r²SCAN run on thortveitite-type magnesium diarsenate (C2/m) finished: computed energy band gap = 4.17 eV
HSE06 run on trigonal MoSn2S5Se (P3m1) finished: computed energy band gap = 0.00 eV
AM05 run on trigonal Sn5SiGe6 (P3m1), (0001) in-plane biaxial strain of -3% finished: computed energy band gap = 0.00 eV
optB88-vdW run on cubic Ag3TlZrS4 (P-43m), (001) in-plane biaxial strain of -1% finished: computed energy band gap = 1.92 eV